Computed values

Formula	Symmetry	Method	Result
NbPd4In	C2/m	r2SCAN	NN Pd–Pd separation 2.75 Å; closest Nb–Pd contact distance 2.76 Å; closest Pd–In contact distance 2.79 Å
La2GaSi2	C2/m	r2SCAN	NN Si–Si separation 2.34 Å; closest Ga–Si contact distance 2.41 Å; closest La–Si contact distance 3.13 Å
La4CoCu2	C2/m	r2SCAN	NN Cu–Cu separation 2.59 Å; closest La–Co contact distance 2.62 Å
Ag4(SeO4)I2	Pna21	r2SCAN	closest Se–O contact distance 1.65 Å; closest Ag–O contact distance 2.33 Å; closest Ag–I contact distance 2.87 Å